crystal & space group & case & functional & remark & result \\
\hline
fcc Ir Σ5(310)[001] STGB (Th on a host site at the boundary) & - & 44-site bicrystal (narrowest width 3.9 Å, GBs 14 Å apart) with one Th per 0.23 nm² of GB, stretched normal to the GB plane at 0 K with the lateral cell vectors frozen & PBEsol & not checked against measurements; usually a few % past an instability & ideal tensile strength (the highest normal stress) 26.4 GPa \\
Ti$_2$AlC & P6$_3$/mmc & Ge$_\text{i}$ migration & PBEsol on r2SCAN geometries & not checked against measurements & migration barrier (within the (001) plane) 0.12 eV; upper bound on the migration barrier (in all three dimensions) 7.44 eV; solution energy at the highest saddle (against bulk Ge) 0.26 eV \\
gas-phase ion-pair formation e⁻ + Mo(CO)5(SMe2) → Mo(CO)4(SMe2)⁻ + CO⁺ + e⁻ & - & - & ωB97M-V//ωB97X-D3(BJ) & not checked against measurements & thermochemical threshold energy at 0 K 14.56 eV \\
gas-phase protolysis Co(Me-amd)2 + N2H4 → Co(Me-amd)(NH2NH) + HMe-amd & - & HMe-amd: N,N'-dimethylacetamidine, Me-amd: N,N'-dimethylacetamidinate & transition-state theory with Eckart tunneling on PBE0-D3(BJ)//ωB97X-D3(BJ) & the same calculation in ωB97M-V missed its lab check on rates; in ωB97M-V at 300 °C it's limited by the products' separation, so only an upper bound; a ground state's spin is unsure; overstated, as the saddle lies below the reactants & log10 of the rate constant in cm³ molecule⁻¹ s⁻¹ (100 °C, high-pressure limit) -18.3; log10 of the rate constant in cm³ molecule⁻¹ s⁻¹ (200 °C, high-pressure limit) -15.9; log10 of the rate constant in cm³ molecule⁻¹ s⁻¹ (300 °C, high-pressure limit) -14.3; log10 of the rate constant in cm³ molecule⁻¹ s⁻¹ (400 °C, high-pressure limit) -13.1 \\
germanium (100) surface (2×1) whose dimers each carry one hydrogen atom and one OH group, with all the groups on the same side of the row & - & surface O atom (bonded to H, and to Si of the adsorbate; donating an H bond to O; 0.1 Å below the adsorbate-free surface's top heavy atom; one of 2 alike) beside reacted SiH2I2 (split into H3IO2Si (with H2O2 from the slab, with no bond to the surface), H (on Ge) and I (on Ge)), surface concentration Γ = 0.78 nm⁻² & HSE06 ΔSCF on r2SCAN+rVV10 geometries & its lab check passed, but had no case like this; other products may be lower & core-level O 1s binding energy (from the vacuum level of the adsorbate-free surface, calibrated to one measured line) 536.60 eV \\
Co in fcc Rh (at the Σ3 (112)[1-10] STGB) & - & solute in place of Rh, solute density per area 5.65 nm⁻² & r2SCAN + Landauer transport & this method missed its lab check on pure metals' clean boundaries; the functionals differ widely on the added resistance; what a magnetic solute adds depends strongly on the functional; may not be converged & specific resistance added to the clean boundary's 0.113 fΩ m²; specific resistance 0.481 fΩ m²; mean electron reflection probability 52.7 %; Landauer conductance per area 1.096 ×10¹⁵ S/m² \\
bixbyite indium sesquioxide & Ia-3 & substitutional selenium impurity at the oxygen site (Se$_\text{O}$), total magnetic moment 1 μB for q = +3 and 0 μB for q = +2, metastable configuration at q = +3 & r²SCAN & it has rearranged away from the named sites; one charge is never the lowest (negative U); one charge would lose its carrier to a band; the host itself traps this carrier about as well; this method missed its lab check & transition level above valence band (+3/+2) -0.50 eV; transition level below conduction band (+3/+2) 2.17 eV \\
amorphous In-Ga-Zn-O (In:Ga:Zn = 2:1:3) & - & Ga atom (neighbours O at 1.79, 1.84, 1.88 and 1.88 Å; nearest metal Zn at 2.87 Å), quenched structure 4, no defects & LAK ΔSCF on r2SCAN geometries & not checked against measurements; a learned potential made the glass & core-level Ga 2p binding-energy shift (relative to its element's mean in the defect-free film) -0.01 eV \\
polar orthorhombic (Pca21) Hf0.5Zr0.5O2 with uncompensated vacancies on 1.56% of the O sites & - & (111) film at -2% biaxial strain, one quasi-random Hf16Zr16O63 cell & r2SCAN+rVV10 & - & mean polar displacement of the anions from their fluorite sites 0.309 Å \\
parallel bilayer GaS sliding from the AbbA BccB to the AbbA CaaC configuration & - & under +4% biaxial strain, stacking listed bottom to top, anions in uppercase & LDA & the same calculation in r2SCAN+rVV10 missed its lab check & width of a shear domain wall (Frenkel-Kontorova model) 3.66 nm \\
amorphous In-Zn oxide (In:Zn = 5:1) & - & O atom (bonded to 4 In at 2.08 to 2.27 Å), defect-free, quenched sample 3 & LAK on r2SCAN geometries & such values missed their lab check; a learned potential made the glass & quadrupole coupling C_Q of ¹⁷O -2.37 MHz \\
amorphous gallium-zinc oxide (1:2 Ga:Zn) & - & O atom (neighbours Ga at 1.95 Å (which has 3 O), Zn at 1.97 Å (4 O), Zn at 1.99 Å (4 O), Zn at 2.03 Å (3 O); 2.3 Å from the defect) at an O vacancy with one H 2.1 Å away (charge 0; as H on metal; the missing O was bonded to 1 Ga and 3 Zn; the metals nearest to the vacant site are Ga at 1.7 Å, Zn at 2.1 Å, Zn at 2.4 Å, Zn at 2.4 Å and Zn at 3.3 Å) & r²SCAN & a learned potential made the glass; it may ionize in a larger cell; this form is never the stable one in HSE06 & net s spin on the atom (in its PAW sphere) 0.011 electrons; net p spin on the atom (in its PAW sphere) 0.045 electrons \\
zinc-blende InP & F-43m & P on In's site next to Si on In's site, charge +2, spin 1/2, about Cs symmetry, nucleus: P with 1 Si at 2.29 Å and 3 In at 2.62 Å, 3.78 Å from the atom with the most spin & HSE06 & the isotropic part lacks core polarization & isotropic ³¹P hyperfine coupling a 63.9 MHz; axial ³¹P hyperfine coupling b (A∥ = a + 2b) 10.3 MHz \\
V_O near the interface of orthorhombic HfO$_2$ with its (100) face on amorphous Al$_2$O$_3$ & - & o-HfO$_2$, d = 2.8 Å from interface 2, 4 Hf neighbours & TASK & one site in one model; a nearby site is lower; a lower state of another sort isn't counted; the same calculation in HSE06 missed its lab check & effective correlation energy U (charge +1) -0.05 eV \\
α-quartz silicon dioxide & P3$_2$21 & zirconium–zirconium complex (Zr$_\text{Si}$–Zr$_\text{Si}$), charge -1, spin 1/2, about C1 symmetry, nucleus: O with 1 Si at 1.59 Å and 1 Zr at 1.97 Å, 4.64 Å from the atom with the most spin & HSE06 & a lower, rearranged state exists & principal ¹⁷O hyperfine value (smallest in size) -11.5 MHz; principal ¹⁷O hyperfine value (middle in size) -11.8 MHz; principal ¹⁷O hyperfine value (largest in size) -21.2 MHz; core-polarization part of the isotropic ¹⁷O hyperfine coupling 2.10 MHz \\
diamond cubic Si & Fd-3m & Pt on Si's site next to interstitial C, net spin 0 μB at charge 0 and 1 μB at charge -1, in a metastable form at charge 0 & DD-r2SCAN & the same atoms are lower as another defect; a lower electronic state was found; such values missed their lab check & relaxation energy (charge 0, from the geometry of charge -1) 0.34 eV; Huang Rhys factor (charge 0, from the geometry of charge -1) 16; effective phonon energy (charge 0, along the 0/-1 configuration coordinate) 21 meV; relaxation energy (charge -1, from the geometry of charge 0) 0.32 eV; Huang Rhys factor (charge -1, from the geometry of charge 0) 15; effective phonon energy (charge -1, along the 0/-1 configuration coordinate) 22 meV \\